Computed values

Y2ScInN4 (P4/mmm) (+3% biaxial strain in the (001) plane) was studied in HSEsol, where its calculated band gap equals 0.32 eV.

tetragonal Ga4NAs2P (I-42m) was studied in r²SCAN (remark: without LO-TO splitting), where its highest-frequency Γ mode without LO–TO splitting equals 522 cm^-1.